First-principles data

formula; space group; functional; V/N [Å3/atom]
AgC₆LiMg₂; P1, triclinic; r2SCAN; 16
ScCo5; Cmmm; r2SCAN; 13
SrGd2Fe2O7; Cmc21; r2SCAN+U; 12
LaTiTaO6; P-31c; HSE06; 13
inverse perovskite BaF₃Li; -; HSE06; 13
MnNbO₆Sr₂; I4/mmm, tetragonal; r2SCAN; 13
MnNb2O7; C2/c; r2SCAN+U; 11
Ti4Be4Al; Immm; r2SCAN; 13